Computed values

Calculations on Ti$_6$TlInN$_2$ (#123) with LDA (remark: doubtful: the average over energy may be far from the value at the Fermi level itself, and can even change the other way) yield a DOS within ~0.2 eV of E$_F$ of 1.042 states/eV per atom. Calculations on HfWO$_5$ (#12) with rSCAN yield a calculated smallest direct gap of 2.172 eV. With PBEsol, we obtain for Cu2HgSnS2Se2 (P1) (at 1 GPa) an average volume per atom of 22.2 A^3/atom. Calculations on KZnCoH$_6$ (#149) (external pressure of 20 GPa) with TASK yield a calculated band gap of 0.00 eV.